## TiMoCo6 (P-6m2), -1.2% biaxial strain in the (0001) plane
r²SCAN results
strain normal to the (0001) plane: 0.686 %

## ordered Ti<sub>0.5</sub>Zr<sub>0.5</sub>N (P4/mmm), P = 2 GPa
PBEsol results
volume: 11 Å³ per atom

## PdNiK<sub>4</sub>As<sub>4</sub> (C2/m)
PBEsol results
theoretical smallest direct gap: 0.271 eV

## SnO<sub>2</sub> (tin dioxide) (P4<sub>2</sub>/nmc)
PBEsol results
theoretical band gap: 0.9 eV
observed: SnO2 (P42/mnm): band gap 3.54 eV